Calculations on gaseous Cr(CO)5(NH3) (name: amminepentacarbonylchromium) with ωB97M-V//ωB97X-D3(BJ) (remark: not checked against measurements) yield an EA_v of 0.25 eV, an electron affinity (adiabatic, anion in loosely held pieces) of 0.92 eV and a VDE of the anion (dissociated into weakly bound fragments) of 2.32 eV.